DFT results

Ru(tmm)(CO)3 adsorbed on Al-terminated RuAl(100), tmm: trimethylenemethane by rev-vdW-DF2 (remark: this method missed its lab check) -> adsorption energy (negative if bound) -1.53 eV, formation energy (against Ru(s), CH4(g), H2O(g) and H2(g)) 8.74 eV
IrO2 (space group P42/mnm), F trapped at a vacancy of Ir, F next to 2 Ir and 1 O, host O displaced off the lattice sites, including the vacancy's formation, F taken from F2 gas, removed Ir referred to the pure element by r2SCAN+rVV10 on rescaled r2SCAN geometries (remark: not checked against measurements) -> solution energy (without zero-point energy) 4.39 eV, solution energy (with zero-point energy from r2SCAN) 4.43 eV
gas-phase reaction In(NEt2)3 + HF → InF(NEt2)2 + HNEt2 by ωB97M-V//PBE0-D3(BJ) (remark: not checked against measurements) -> reaction enthalpy at 298 K -67.0 kJ/mol, Gibbs energy of reaction at 298 K and 1 bar -82 kJ/mol, Gibbs energy of reaction at 500 K and 1 bar -94 kJ/mol, Gibbs energy of reaction at 700 K and 1 bar -105 kJ/mol
gaseous TaI3, name: tantalum triiodide by CCSD(T)//ωB97X-D3(BJ) (remark: not checked against measurements; probably a little low, as the bonds to iodine come out too short) -> anion vertical detachment energy 1.98 eV
orthorhombic HfZrO4 (space group Cmmm), Al substitutional on Zr by r2SCAN with HSE06 band edges (remark: a further charge may be stable; this method missed its lab check) -> highest stable charge 1 e, lowest stable charge -1 e
gaseous BMe3(PH3), name: trimethyl(phosphine)boron by ωB97M-V//ωB97X-D3(BJ) -> C 2p share of the orbital emptied by vertical ionization 56 %, H 1s share of the orbital emptied by vertical ionization 16 %, B 2p share of the orbital emptied by vertical ionization 16 %, P 3p share of the orbital emptied by vertical ionization 6 %, root-mean-square radius of the orbital emptied by vertical ionization 1.9 Å
gaseous W(CO)5(OH2)⁺, doublet, cation of: aquapentacarbonyltungsten by ωB97X-D3(BJ) -> shortest W-C distance (center to ligand) 2.039 Å, longest W-C distance (center to ligand) 2.102 Å, W-O distance (center to ligand) 2.230 Å, smallest C-W-C angle 85 degrees, largest C-W-C angle 179 degrees, smallest C-W-O angle 90 degrees
CHC adlayer on Si-terminated NbSi2(10-12), periodic surface cell of 1.53 square nanometres by RPBE//rev-vdW-DF2 (remark: not checked against measurements; the surface itself rearranges; at best metastable in rev-vdW-DF2; lies above a mixture of thinner and denser layers in rev-vdW-DF2) -> mean formation energy per adsorbate (11.7 per nm², against CH4(g) and H2(g)) 4.08 eV
cluster of 5 Ni atoms on the clean β-Si3N4(0001) surface, most favorable adsorption geometry found, cluster unreacted with the surface by rev-vdW-DF2 (remark: the same calculation in r2SCAN+rVV10 missed its lab check; an atom lies within the surface; the surface is metastable, as it has a lower form) -> energy to detach one atom as an isolated adatom -0.13 eV
a 3-atom Ir cluster on monolayer WSe2, lowest form found, unreacted with the surface by rev-vdW-DF2 (remark: the same calculation in r2SCAN+rVV10 missed its lab check; rests on an intact structure that is metastable against reacting with the surface) -> energy to detach one atom as an isolated adatom 2.50 eV
amorphous indium gallium zinc oxide with an atomic ratio of In:Ga:Zn = 2:1:1, H atom (of a hydroxyl; nearest O at 0.977 and 2.00 Å; its O has In at 2.18 Å (which has 5 O), In at 2.28 Å (6 O), In at 2.38 Å (5 O)) at interstitial H (charge +1; as a hydroxyl; nearest metals In at 2.6 Å, Ga at 2.6 Å, In at 2.7 Å, Ga at 2.8 Å and In at 2.8 Å) by r2SCAN meta-GGA (remark: such values missed their lab check, which had only other elements; a learned potential made the glass) -> quadrupole coupling C_Q of ²H 0.262 MHz, field-gradient asymmetry η 0.04
amorphous indium gallium zinc oxide with an atomic ratio of In:Ga:Zn = 1:1:4, O atom (bonded to 1 Ga and 3 Zn; 3.27 Å from the defect) at an O vacancy (charge 0; the missing O was bonded to 4 Zn; nearest metals Zn at 1.7 Å, Zn at 1.8 Å, Zn at 2.0 Å, Zn at 2.1 Å and Zn at 2.8 Å) by r2SCAN meta-GGA (remark: such values missed their lab check; a learned potential made the glass) -> quadrupole coupling C_Q of ¹⁷O 2.52 MHz, field-gradient asymmetry η 0.23
cubic Ag (space group Fm-3m), Au substituting for Ag at the unstable stacking fault for 1/6[11-2] slip on (111) by r2SCAN meta-GGA (remark: not checked against measurements) -> segregation energy (on the site nearest the fault plane, negative if bound) 0.000 eV, change in the fault energy per 1% of sites (estimated for a dilute random solution) 0.1 mJ/m²
gas-phase reaction Sc(tBu)Cl2 → ScCl2 + tBu by PBE0-D3(BJ) -> Sc-C distance to the leaving ligand in the reactant 2.123 Å, total Wiberg-Mayer bond order to the leaving ligand 0.76, relaxed force constant of the bond that breaks 191 N/m, Bader charge on the leaving ligand in the reactant -0.46 e, electronic dissociation energy to unrelaxed fragments 277 kJ/mol
Cu3Au-type VIr3, after r2SCAN structural relaxation by HSE06 + Boltzmann transport with a constant relaxation time (remark: the same calculation in r2SCAN missed its lab check on Hall coefficients for a constant mean free path) -> ordinary weak-field Hall coefficient at 295 K (negative if electron-like) 3.00 ×10⁻¹⁰ m³/C
NiAl (space group Pm-3m), (2 2 -1) surface, unreconstructed, vicinal to (110), second lowest-energy edge termination in PBEsol at midway chemical potentials, whose least coordinated atom is Ni with 7 neighbours, with 0.5 fewer Al atoms per period than the crystal and its terraces would have by r2SCAN+rVV10 on rescaled PBEsol geometries (remark: not checked against measurements) -> surface energy (chemical potentials midway between the pure elements' limits) 2.56 J/m2
InAs, Li at an interstitial site by DD-RSH-CAM + a hydrogenic model with r2SCAN's band mass (remark: a lower state may be missing; spin-orbit coupling matters here, and is left out; this method missed its lab check) -> transition level above valence band (+1/0) 0.53 eV, transition level below conduction band (+1/0) 0.00 eV
low-density a-InGaZnO4 (ρ = 5.53 g/cm³), In atom (neighbours O at 2.08, 2.12, 2.16, 2.17, 2.27 and 2.58 Å; nearest metal Ga at 2.99 Å; 4.58 Å from the defect) at an O vacancy holding one H (charge 0; as H on metal; the missing O was bonded to 1 In, 1 Ga and 1 Zn; nearest metals Zn at 1.8 Å, In at 2.4 Å, Ga at 2.8 Å, In at 3.2 Å and Zn at 3.4 Å) by LAK on r2SCAN geometries (remark: a learned potential made the glass; it may ionize in a larger cell; this form is never the stable one in HSE06) -> net s spin on the atom (in its PAW sphere) 0.002 electrons, net p spin on the atom (in its PAW sphere) 0.000 electrons, net d spin on the atom (in its PAW sphere) 0.000 electrons
CH3CH2CH2* dissociation to CH3CH2CH* + H* on the CoSi(100) surface exposing both Co and Si by harmonic transition-state theory on r2SCAN+rVV10//rev-vdW-DF2 (remark: the same calculation in rev-vdW-DF2 missed its lab check on barriers; the slab's lower magnetic state isn't used) -> log10 of the forward rate constant in s⁻¹ (200 °C) 7.4, log10 of the forward rate constant in s⁻¹ (300 °C) 8.5, log10 of the forward rate constant in s⁻¹ (400 °C) 9.2, log10 of the backward rate constant in s⁻¹ (300 °C, per site at unit coverages) 11.2
BHCl2* → BCl2* + H* on Rh(111) by rev-vdW-DF2 (remark: this method missed its lab check) -> activation barrier from the adsorbed reactant 0.05 eV, energy of the transition state relative to the gas-phase reactant -1.71 eV
amorphous In-Ga-Zn oxide (In:Ga:Zn = 4:2:3), Zn atom (neighbours O at 1.95, 1.96, 2.04 and 2.17 Å; nearest metal Zn at 2.84 Å; 1.99 Å from the defect) at an O vacancy (charge +2; the missing O was bonded to 1 In, 1 Ga and 1 Zn; nearest metals Zn at 2.0 Å, Ga at 2.5 Å, In at 2.5 Å, Zn at 3.2 Å and Ga at 3.6 Å) by LAK ΔSCF on r2SCAN geometries (remark: not checked against measurements; a learned potential made the glass; without the cell's charged background, about 0.2 eV higher per unit of positive charge) -> core-level Zn 2p binding-energy shift (relative to its element's mean in the defect-free film) 1.15 eV
gas-phase dissociative electron attachment e⁻ + InCpCl2 → InCpCl⁻ (rearranged) + Cl by B2GP-PLYP-D3(BJ)//ωB97X-D3(BJ) (remark: not checked against measurements) -> thermochemical threshold energy at 0 K 0.49 eV
clean (110) facet of Mo, reaction [C2H5O]* + MoO2Cl2 → Cl* + [C2H5O]MoO2Cl* at a full inhibitor layer of ethanol (bound by EtOH → C2H5O* + ½ H2; 5.9 per nm²), 1.54 nm² periodic slab model by rev-vdW-DF2//r2SCAN+rVV10 (remark: not checked against measurements; from a constrained structure, not a true saddle; the top may be a constrained point on the way into the layer) -> transition-state energy (relative to the separated reactants) -0.44 eV
inward diffusion of C at the Si-terminated CoSi2(111) surface, 2.0 C atoms/nm², from its most stable site up to 2.58 Å deep to that 2.58 to 5.16 Å deep by RPBE + harmonic transition-state theory on rescaled rev-vdW-DF2 geometries and vibrations (remark: not checked against measurements; the thin clean slab is slightly more stable with its upper planes slid; the saddle leads to a state with a displaced host atom) -> log10 of the rate constant in s⁻¹ (200 °C) -2.8, log10 of the rate constant in s⁻¹ (300 °C) 0.0, log10 of the rate constant in s⁻¹ (400 °C) 1.9
H-terminated Si0.5Ge0.5(100)-(2×1) (one H per dimer atom), Cl atom (bonded to Si of the surface) of reacted GeCl4 (split into Cl3Ge (on Ge) and Cl (on Si)), surface concentration Γ = 0.82 nm⁻² by r2SCAN ΔSCF on r2SCAN+rVV10 geometries (remark: not checked against measurements; one random arrangement of the alloy; other products may be lower) -> core-level Cl 2p3/2 binding-energy shift (relative to Cl bonded to Ge in gaseous GeCl4) -2.69 eV, initial-state part of the Cl 2p3/2 shift (relative to Cl bonded to Ge in gaseous GeCl4) -0.87 eV, final-state (screening) part of the Cl 2p3/2 shift (relative to Cl bonded to Ge in gaseous GeCl4) -1.82 eV
amorphous TiO2 with 4.1×10¹⁴ OH/cm², reaction [C2H3O2]* + Hf(NMe2)4 → NMe2* + [C2H3O2]Hf(NMe2)3* (Hf(NMe2)4 = tetrakis(dimethylamido)hafnium) at a full inhibitor layer of acetic acid (bound by AcOH + OH* → C2H3O2* + H2O; 4.1 per nm²), 1.46 nm² periodic slab model by rev-vdW-DF2//r2SCAN+rVV10 (remark: not checked against measurements; in the adsorbed product the ligand only bridges to the surface; one patch of a glass that a learned potential made) -> reaction energy (from the separated reactants to the adsorbed products) -0.39 eV
phosphorus-doped oxide (PSG) with 1 P per 8 Si (Si32P4O74 cell), one CO molecule, at one cell's limiting aperture, a ring window of 8 Si and 8 O atoms, centered 1.76 Å from the closest atom of the undeformed glass, nearest contact C–O 2.41 Å by r2SCAN+rVV10 (remark: not checked against measurements; the glass is a bond-switching model) -> barrier to permeation (highest point of the easiest path through the glass, relative to the free gas) 1.04 eV, barrier to diffusion (highest point of the easiest path through the glass, relative to the lowest site) 1.34 eV, zero-point correction to the barrier to permeation 0.05 eV
gas-phase dissociative ionization e⁻ + ZnMe(OH) → ZnMe⁺ + OH + 2 e⁻ by ωB97M-V//ωB97X-D3(BJ) (remark: not checked against measurements) -> thermochemical threshold energy at 0 K 11.62 eV
gaseous Co(acac)2⁺, quintet, cation of: bis(acetylacetonato)cobalt by r2SCAN-D4//ωB97X-D3(BJ) -> electronic energy of the singlet relative to the quintet 0.33 eV
2H-MoS2, Ni substitutional on Mo by DD-RSH-CAM (remark: a charge may not be stable; less sure for a partly filled d or f shell; a lower state may be missing; this method missed its lab check) -> transition level above valence band (0/-1) 0.37 eV, transition level below conduction band (0/-1) 1.10 eV, transition level above valence band (-1/-2) 1.09 eV, transition level below conduction band (-1/-2) 0.37 eV, transition level above valence band (-2/-4) 1.22 eV, transition level below conduction band (-2/-4) 0.24 eV
solid Al2(C5H12N2)(Me)4, molecular crystal, space group P2/c, Z = 2 in the primitive cell by rev-vdW-DF2 -> mean Al-C bond length 2.004 Å, mean Al-N bond length 2.051 Å, shortest intermolecular H-H contact 2.26 Å, shortest intermolecular C-H contact 3.00 Å, shortest intermolecular C-C contact 3.77 Å, shortest intermolecular Al-Al contact 4.12 Å
gas-phase dissociative electron attachment e⁻ + CoCp(CO)(PH3) → CoCp(CO)⁻ + PH3 by ωB97M-V//ωB97X-D3(BJ) (remark: not checked against measurements; the double hybrid and the other functionals disagree; spin-contaminated) -> thermochemical threshold energy at 0 K -0.12 eV